Calculated properties

Crystal; Space group; Theory; Remark; Formation energy [eV per atom]
rhombohedral LuLaCO; R3m; r²SCAN; doubtful: it includes the strain energy of another functional's geometry; -1.80